Calculations on tetragonal intermetallic Ti2PdAu3 [P4mm, no. 99] with MACE-MPA-0 (machine-learned potential) yield an E_form of -0.5 eV per atom.
With r2SCAN meta-GGA, we obtain for HfTi4ZrN6 [P4/mmm] a ρ of 7.243 g cm⁻³, a mean NN distance of 2.097 Å, an a-axis length of 3.089 Å, a unit-cell edge length c of 13.10 Å and an average nearest-neighbor distance at the 6-coordinate Zr site of 2.197 Å.
Calculations on monoclinic copper tin lead telluride (Cu4SnPbTe6) [Cm, no. 8] with vdW-DF2 yield an E_form of -0.2 eV per atom.
With HSE06+D3(BJ), we obtain for monoclinic Sb3InSe2S2Te2 [Cm, no. 8] a theoretical bandgap of 0.8 eV.